DFT results

orthorhombic RbTlSnS3 (Cmcm, No. 63) / r²SCAN+rVV10 / electron DOS mass mde 0.87 m0 / electron effective density of states (Nc) at room temperature 2e+19 cm^-3 / energy separation to the next conduction band 0.00 eV / effective hole mass 1.3 m0 / hole density-of-states effective mass 4.7 m0 / effective valence band density of states (300 K) 2.6e+20 cm^-3
tetragonal Ti3Ru2Zn (P4/mmm, No. 123) / r2SCAN meta-GGA / absolute value of the nuclear quadrupole coupling constant of zinc 4.58 MHz / highest zero-field quadrupole resonance frequency of the Zn nuclei 1.37 MHz